1. CaO₂ (space group Cmcm), -1.5% (001) biaxial strain: TASK computed band gap 4.06 eV
2. half-Heusler MnCoTe, ε = +3% along [111], all other strain components zero: TPSS average DOS within approximately ±0.2 eV of the Fermi level 0.468 states/eV per atom, Fermi velocity averaged over the Fermi surface 4.184 10⁵ m/s, spin polarisation near the Fermi level 99.22 %, max. atomic spin moment m_s 3.641 Bohr magnetons
3. BaSrAg₄Ge₂Si₂ (space group Amm2), +3% (001) biaxial strain: mBEEF average DOS within approximately ±0.2 eV of the Fermi level 0.339 states/eV per atom
4. Hf₂SnSSe₅ (space group Cm), ε = +3% along [010], all other strain components zero: PET-OMat-S+D3(BJ) (machine-learned potential) lowest zone-centre optic mode frequency (negative when imaginary) 43.09 cm-1
5. MgSiO3 (space group Pmma): r2SCAN+D3(BJ) calculated density 3.102 g/cm3, average nearest-neighbor distance 1.688 Å, cell length a 8.395 Å, cell parameter along the b axis 2.854 Å, unit-cell parameter c 4.485 Å, shortest Mg nearest-neighbor distance 1.945 Å [experiment: MgSiO3 (phase not stated): density = 3.192 g/cm³ (298 K, monoclinic crystals)]
6. Au5SiP (space group P4/mmm): PBEsol (remark: without LO-TO splitting) highest phonon wavenumber at q = 0 (without LO–TO splitting) 219 cm-1
7. Zr₄Al₇B (space group P-6m2): r2SCAN+D3(BJ)-ATM (remark: doubtful: the cell and its end members may not have kept one structure) energy relative to the composition-weighted average of ZrB₂ and ZrAl₂ in their P6/mmm forms 158.1 meV atom⁻¹
8. V6RhGa (space group Pm-3): HSE06 computed band gap 0.00 eV
9. KRb₂YI₆ (space group R-3): PBEsol+D3(BJ)-ATM (remark: doubtful: it relaxed to a cell whose proportions differ from the given one's by over 8%) m_h* (harmonic average over directions) 0.758 m_0, c11 24.53 GPa, c12 14.58 GPa, c13 8.42 GPa, c33 11.26 GPa, c44 1.07 GPa
10. CsK2I3 (space group P-3m1): LDA bulk modulus 15 GPa
11. NiRhAl₂ (space group Fm-3m): PBEsol cell volume per atom 12.6 A^3/atom
12. Ga₅AlP₄Sb₂ (space group Pmm2), +1.5% (001) biaxial strain: HSE06 computed band gap 1.04 eV